At the PET-MAD-S 1.6 (machine-learned potential) level, Ti₂CN in P3̄m1 (using the Zr₂CN cell parameters) (remark: without LO-TO splitting) shows a highest phonon wavenumber at q = 0 (without LO–TO splitting) of 532 1/cm.